Simulation summary

Calculations on InMe3 adsorbed on α-cristobalite SiO2(101) with 4.9 single silanols per nm² (not dissociated, surface concentration 0.61E14 cm-2) with r2SCAN+rVV10 yield a deformation energy of the surface of 0.15 eV, a deformation energy of the adsorbate of 0.06 eV, an interaction energy of the deformed adsorbate and surface of -1.08 eV and a nonlocal dispersion term of the adsorption energy of -0.30 eV.